Simulation summary

## CrPt5 (P4/mmm), (001) plane strained biaxially by +0.5%
PBEsol results
volume: 14.4 Å³ per atom

## Cl6MgZn2 (C2/m)
r²SCAN+rVV10 results
volume: 21.3 Å³ per atom

## Al2F2GeO8SiZn2 (C2)
HSE06 results
volume: 10.3 Å³ per atom

## AsBrPbSr (R3m)
LDA results
volume: 30.2 Å³ per atom